Simulation summary

EAM (force field) predicts that Au (Fm-3m) (+4.5% biaxial strain in the (001) plane) has an energy relative to the unstrained cell of 8.352 meV/atom and a mean in-plane stress, positive in tension of 2.360 GPa.

r2SCAN predicts that hexagonal NbP (niobium phosphide) (P-6m2, hexagonal) has a density of states within about 0.2 eV of the Fermi level of 0.192 states/eV per atom and a mean Fermi velocity of 3.555 10⁵ m/s.

GLLB-SC gives monoclinic MgSn<sub>4</sub>S<sub>3</sub>Se<sub>2</sub> (Cm, monoclinic) a mean electron effective mass of 0.25 m_e.

PBE predicts that trigonal Al<sub>3</sub>P<sub>2</sub>As (P3m1, trigonal) has a transverse speed of sound in a polycrystal of 4.002 km/s and an elastic Debye temperature of 474.2 K.

MACE-MPA-0 (machine-learned potential) gives WCo7 (Pmm2) a shear modulus (Hill average) of 90.77 GPa, a Young's modulus (Hill average) of 239.1 GPa, a Poisson's ratio (Hill average) of 0.317, a longitudinal speed of sound in a polycrystal of 5.582 km/s, a transverse speed of sound in a polycrystal of 2.890 km/s and an elastic Debye temperature of 428.1 K.

PBE gives tetragonal CeTi<sub>2</sub>Ga<sub>2</sub>Sb (P4mm, tetragonal) (remark: doubtful) a density of states within about 0.2 eV of the Fermi level of 1.970 states/eV per atom.

PBEsol predicts that triclinic Sc<sub>2</sub>GaAl<sub>3</sub>N<sub>6</sub> (P-1, triclinic) has a mean electron effective mass of 0.32 m_e.

optB88-vdW gives monoclinic Au<sub>3</sub>Ag<sub>2</sub>In<sub>2</sub>Sn<sub>3</sub> (Pm, monoclinic) (pressure: 6 GPa) a density of states within about 0.2 eV of the Fermi level of 0.351 states/eV per atom.